Computed values

When the N-N pair (N(O)–N(O)) in monoclinic HfO2 (P21/c) (q = +3, 3-coordinate O site, point group C1) is calculated with PBEsol at r2SCAN's lattice, the N-N bond distance at the defect site is 1.186 angstrom.

When the N-N pair (N(O)–N(O)) in GaInO4Zn (P2/m) (Ga and Zn arranged in rows, defect of C1 symmetry in the +2 charge state) is calculated with r2SCAN meta-GGA (remark: the ground state's spin is unsure), the N-N bond distance at the defect site is 1.294 angstrom and the net integrated spin magnetization is 2 μ_B.

We ran r2SCAN meta-GGA on a N interstitial in beta-N4Si3 (q = 0, point group C1, approximately Cs) and found that its N-N bond distance at the defect site is 1.316 angstrom and its net integrated spin magnetization is 1 μ_B.

When the N-N pair (N(O)–N(O)) in HfO4Zr (Pc) (polar ortho. phase, Hf and Zr (001) planes stacked alternately, O site of coordination number 4, net charge +4, C1 defect symmetry) is calculated with HSE06 at r2SCAN's lattice, the N-N bond distance at the defect site is 1.108 angstrom.